gaseous SiF3(acac), name: (acetylacetonato)trifluorosilane
functional: ωB97X-D3(BJ)
Hirshfeld charge on Si: 0.55 e
minimum Hirshfeld atomic charge q(F): -0.25 e
maximum Hirshfeld partial charge among the F atoms: -0.21 e
q<sub>Hirshfeld</sub>(acac): 0.12 e

gaseous SiF2(NHMe)⁻, singlet, anion of: difluoro(methylamido)silicon
functional: ωB97X-D3(BJ)
Hirshfeld charge on Si: -0.08 e
minimum Hirshfeld atomic charge q(F): -0.31 e
maximum Hirshfeld partial charge among the F atoms: -0.30 e
Hirshfeld charge on the methylamido ligand: -0.31 e